Computed values

r²SCAN predicts that an O atom (bonded to 4 In; 3.84 Å from the defect) at interstitial H (charge -1; as H on metal; nearest metals In at 1.9 Å, In at 1.9 Å, Ga at 2.6 Å, In at 3.2 Å and Ga at 3.3 Å) in In-Ga-O in the amorphous phase (In:Ga at. ratio 2:1) (remark: such values missed their lab check; a learned potential made the glass; usually not the lowest form at this charge; includes a lasting rearrangement of the glass) has a ¹⁷O quadrupole coupling constant (C_Q) of 1.94 MHz and a quadrupole asymmetry parameter η of 0.76.